Simulation summary

compound; system; theory; remark; result
shorted FeCAP made of (001)-oriented Pca21 HfO2 and (0001)-oriented, titanium-terminated TiB2 electrodes; 8 cation planes thick, AlB2-type TiB2 strained to fit the film, abrupt single-domain model, polarization counted from cubic fluorite, planes counted from the interface that the polarization points away from; r²SCAN+rVV10; not checked against measurements; "average Bader charge of the cations in cation plane 1 2.20 e; average Bader charge of the cations in cation plane 2 2.65 e; average Bader charge of the cations in cation plane 3 2.66 e; average Bader charge of the cations in cation plane 4 2.66 e; average Bader charge of the cations in cation plane 5 2.66 e; average Bader charge of the cations in cation plane 6 2.65 e"
short-circuited capacitor of monoclinic P21/c HfO2 (001) between O-terminated RuO2(100) electrodes; 8 cation planes thick, clamped to the polar phase's lattice, twofold axis a along the polar phase's long axis, rutile RuO2 strained to fit the film, single domain, planes counted from an interface, mean of both sides; r²SCAN+rVV10; "not checked against measurements; an electrode reconstructed; an interface reacted"; "average Bader charge of the cations in cation plane 1 2.62 e; average Bader charge of the cations in cation plane 2 2.64 e; average Bader charge of the cations in cation plane 3 2.64 e; average Bader charge of the cations in cation plane 4 2.64 e"
shorted FeCAP made of (001)-oriented Pca21 ZrO2 and (111)-oriented, titanium-terminated TiN electrodes; 8 cation planes thick, rock-salt TiN strained to fit the film, abrupt single-domain model, polarization counted from cubic fluorite, with 1/2 O added and 1/2 H added for each outermost cation at its top interface, polarized toward the top interface, planes counted from the interface that the polarization points away from; r²SCAN+rVV10; not checked against measurements; "average Bader charge of the cations in cation plane 1 2.22 e; average Bader charge of the cations in cation plane 2 2.67 e; average Bader charge of the cations in cation plane 3 2.68 e; average Bader charge of the cations in cation plane 4 2.68 e; average Bader charge of the cations in cation plane 5 2.68 e; average Bader charge of the cations in cation plane 6 2.68 e"
slab of Pca2_1 Hf0.5Zr0.5O2(001) in contact on both sides with the Si face of short-circuited CoSi2(001) electrodes; 8 cation planes thick, ordered alloy, fluorite-type CoSi2 strained to fit the film, abrupt single-domain model, polarization counted from cubic fluorite, with 1/2 O added for each outermost cation at its top interface, polarized toward the top interface, planes counted from the interface that the polarization points away from; r²SCAN+rVV10; "not checked against measurements; the electrode is strained by up to 5.1%"; "average Bader charge of the cations in cation plane 1 2.58 e; average Bader charge of the cations in cation plane 2 2.67 e; average Bader charge of the cations in cation plane 3 2.67 e; average Bader charge of the cations in cation plane 4 2.67 e; average Bader charge of the cations in cation plane 5 2.67 e; average Bader charge of the cations in cation plane 6 2.67 e"
wurtzite Al0.67Sc0.33N(0001) capacitor with short-circuited Mo(110) electrodes; 8 cation planes thick, ordered alloy with zigzag chains of the rarer cation, bcc Mo strained to fit the film, abrupt single-domain model, polarized from bottom to top, with one N vacancy in the layer of cation plane 5 from the bottom, one per 83 Å², neutral cell, planes counted from the interface that the polarization points away from; r²SCAN+rVV10; not checked against measurements; "average Bader charge of the cations in cation plane 1 2.18 e; average Bader charge of the cations in cation plane 2 2.23 e; average Bader charge of the cations in cation plane 3 2.23 e; average Bader charge of the cations in cation plane 4 2.22 e; average Bader charge of the cations in cation plane 5 2.07 e; average Bader charge of the cations in cation plane 6 2.22 e"
a shorted capacitor of polar (Pca21) Hf0.5Zr0.5O2 (001) between Mo(110) electrodes; 8 cation planes thick, ordered alloy, bcc Mo strained to fit the film, abrupt single-domain model, polarization counted from cubic fluorite, polarized from bottom to top, with one added H atom between cation planes 1 and 2 from the bottom, one per 79 Å², neutral cell, planes counted from the interface that the polarization points away from; r²SCAN+rVV10; not checked against measurements; "average Bader charge of the cations in cation plane 1 2.42 e; average Bader charge of the cations in cation plane 2 2.67 e; average Bader charge of the cations in cation plane 3 2.67 e; average Bader charge of the cations in cation plane 4 2.67 e; average Bader charge of the cations in cation plane 5 2.67 e; average Bader charge of the cations in cation plane 6 2.67 e"